DFT results

ordered MoReS1.5Te2.5 (P3m1), under 1 GPa by r2SCAN+rVV10 -> magnetic moment 0.11 μB/atom
CsNa2PSe4 (I-42m) by r²SCAN -> bulk modulus 21 GPa
RbLiCuSe2 (I-4m2) by DFT-LDA (remark: doubtful: it includes the strain energy of another functional's geometry) -> formation energy -0.83 eV/atom
Cu2CdSiS2Se2 (C2), strained +2.25% in shear between [100] and [010] by r²SCAN -> electron effective mass 0.16 m_e